[r²SCAN] amorphous InGaZnO_x (In/Ga/Zn molar ratio 1/1/2), Zn atom (bonded to 4 O; 3.06 Å from the defect) at interstitial H (charge -1; as a hydroxyl; nearest metals Zn at 2.3 Å, Zn at 2.4 Å, In at 2.5 Å, Zn at 2.8 Å and Zn at 3.1 Å) (remark: not checked against measurements; a learned potential made the glass; metals trap two of the electrons, and in HSE06 such forms are almost never as stable as charge +1; without the cell's charged background, about 0.2 eV higher per unit of positive charge; with the core hole its sign may differ): initial-state chemical shift of the Zn 1s binding energy from its mean in the defect-free film = 0.20 eV, Zn 1s BE shift (initial state only, same atom, defective minus pristine) = -0.09 eV